We ran vdW-DF-C09 on tetragonal ordered In0.2Ga0.4Al0.4As (#119) and found that its calculated bandgap energy is 0.7 eV.

When orthorhombic ordered AlSnSe1.5S0.5 (#42) is calculated with OFR2, the calculated bandgap energy is 0.0 eV.